S substituting for Se (site 1 of 3) in Ag3PSe4 (Pmn21) (1 in 16) was studied in PET-OMat-S (machine-learned potential), where its substitution energy equals -0.1 eV.
ScCo4Sb2 (P42/mnm) was studied in PBEsol (remark: without LO-TO splitting), where its highest zone-center phonon frequency equals 299 cm⁻¹.
Within TM, a Cl_F center in a sheet of F2O6P2Zr (1 in 6) (remark: doubtful) is found to have an electron affinity of 3.4 eV.
Within PBEsol, P substituting for S (site 1 of 3) in BeLa3LuS7 (P63) (1 in 14) is found to have a computed widest gap near the Fermi level of 0.812 eV and a computed gap between filled and empty levels of 0.000 eV.
I2SSr2 (C2/m) was studied in rev-vdW-DF2, where its bulk modulus equals 19 GPa.
Within HSE06, the Al2GaPSb2(010) surface (Cm) (4.2 Å film) is found to have a computed smallest direct gap of 2.209 eV.
Within r2SCAN, the Ag7Pd2(10-10) surface (P-31m) (4.3 Å film) (remark: doubtful) is found to have a density of states within about 0.2 eV of the Fermi level of 0.264 states/eV per atom.
Within vdW-DF-C09, LiRb2Sb (Cmcm) (remark: doubtful: it includes the strain energy of another functional's geometry) is found to have a formation energy of -0.6 eV per atom.
Within r2SCAN, the Al2CoO8Te(100) surface (Cmmm) (9.2 Å film) is found to have a surface energy of 2.0 J/m².
Within r²SCAN+rVV10, SrPb2O2Cl2 (C2/m) is found to have a volume of 24 Å³ per atom.
Within r²SCAN+SOC, the Ba2CI2N2(010) surface (C2/m) (11.9 Å film) is found to have an electron affinity of 1.4 eV.
the CuNbO3(010) surface (P-1) (9.0 Å film) was studied in HSE06, where its ionization potential equals 6.1 eV.
The (100) surface of SrCu2SiS4 (I-42m) (6.1 Å film) was studied in r2SCAN, where its surface energy equals 0.4 J/m².
A Sn_Al center in L21 AlCu2Ti (1 in 8) was studied in r2SCAN, where its lattice constant a equals 6.012 Å, its mean distance from the doped site to its 8 nearest neighbours equals 2.694 Å and its change in volume per atom equals 1.551 %.
the BaGe2Pd(11-20) surface (R-3m) (6.4 Å film) was studied in r²SCAN+SOC, where its work function equals 3.2 eV.
A Ta_Zr center (site 2 of 2) in O12Y4Zr3 (P-1) (1 in 6) was studied in r²SCAN+rVV10 (remark: doubtful: it includes the strain energy of another functional's geometry), where its substitution energy equals 3.2 eV.